Calculated properties

Formula & Case & Functional & Remark & Result \\
\hline
vacuum-separated ZrO₂ (001) slab containing 6 cation layers and constructed from the monoclinic structure (space group P21/c) & 2 × (O → NH) per face per cell, cell area 27 Å² & r²SCAN+rVV10 & not checked against measurements; sensitive to the arrangement of H; the k-mesh can miss a band edge & IP (average of both sides) 5.54 eV; electron affinity averaged over both surfaces 2.04 eV; computed bandgap energy (counting any surface states) 3.51 eV \\
vacuum-separated HfO₂ (001) slab containing 4 cation layers and constructed from the monoclinic structure (space group P21/c) & bare surfaces & HSE06 on r²SCAN+rVV10 geometries & this method missed its lab check; the k-mesh can miss a band edge & IP (bulk VBM, average of both sides) 8.52 eV \\
nonpolar o-phase (Pbcn) Hf₀.₅Zr₀.₅O₂ (111) film with 5 layers of metal ions and vacuum on both sides & pristine surface, alternating planes of hafnium and zirconium, indexed using lattice parameters 4.9, 5.7 and 5.2 Å & r²SCAN+rVV10 & not checked against measurements; it may have no barrier to the lower form; only metastable; the k-mesh can miss a band edge & ionisation potential referenced to the higher of the two faces' vacuum levels 7.03 eV; E_vac − E_VBM at the surface with the lower E_vac 6.88 eV; electron affinity Eea of the termination with the higher vacuum energy 2.78 eV; electron affinity of the surface with the lower vacuum level 2.62 eV; computed bandgap energy (counting any surface states) 4.25 eV \\